When Tl2RaO2 [R-3m] is calculated with r2SCAN+rVV10, the zz component of the Tl electric-field-gradient tensor in its principal axis system is -7.70 ×10²¹ V/m², the EFG asymmetry (Tl) is 0.00, the zz component of the Ra electric-field-gradient tensor in its principal axis system is -23.9 ×10²¹ V/m², the EFG asymmetry (Ra) is 0.00, the zz component of the O electric-field-gradient tensor in its principal axis system is -1.10 ×10²¹ V/m² and the EFG asymmetry (O) is 0.00. We ran r2SCAN meta-GGA on Nb3Mo5 [Im-3m] and found that its zz component of the Nb electric-field-gradient tensor in its principal axis system is 0.80 ×10²¹ V/m², its EFG asymmetry (Nb) is 0.00, its modulus of the niobium nuclear quadrupole coupling e²Qq/h is 6.22 MHz and its maximum niobium nuclear quadrupole resonance (NQR) frequency is 1.04 MHz. We ran r2SCAN meta-GGA on hexagonal CoGeMn [P-62m] and found that its zz component of the Mn electric-field-gradient tensor in its principal axis system is -1.34 ×10²¹ V/m², its EFG asymmetry (Mn) is 0.86, its modulus of the manganese nuclear quadrupole coupling e²Qq/h is 10.7 MHz, its maximum manganese nuclear quadrupole resonance (NQR) frequency is 2.88 MHz, its zz component of the Ge electric-field-gradient tensor in its principal axis system is 10.4 ×10²¹ V/m² and its EFG asymmetry (Ge) is 0.10. When Li2InSbBr6 [R-3] is calculated with r2SCAN+rVV10, the zz component of the Li electric-field-gradient tensor in its principal axis system is 0.00 ×10²¹ V/m², the zz component of the In electric-field-gradient tensor in its principal axis system is -3.34 ×10²¹ V/m², the EFG asymmetry (In) is 0.00, the modulus of the indium nuclear quadrupole coupling e²Qq/h is 62.3 MHz, the maximum indium nuclear quadrupole resonance (NQR) frequency is 10.4 MHz and the zz component of the Sb electric-field-gradient tensor in its principal axis system is 1.32 ×10²¹ V/m².